DFT results

r2SCAN+rVV10 gives ThNi₃ (space group Immm) a Fermi-level density of states of 0.882 per eV per atom. r²SCAN gives CrB-type HfAl (space group Cmcm) a Fermi-level density of states of 0.507 per eV per atom. r2SCAN+rVV10 predicts that Cs₂HgBe₁₁NiHf₁₂Te₁₂ (space group P1) has a Fermi-level density of states of 0.20 per eV per atom. r²SCAN predicts that Al₂Ge₉ (space group Pmma) has a Fermi-level density of states of 0.157 per eV per atom. r²SCAN predicts that TiGeTe (space group P4/nmm) has a Fermi-level density of states of 0.301 per eV per atom. r2SCAN+U gives CdFe₁₆Ge₇O₃₂ (space group Cm) a Fermi-level density of states of 0.22 per eV per atom.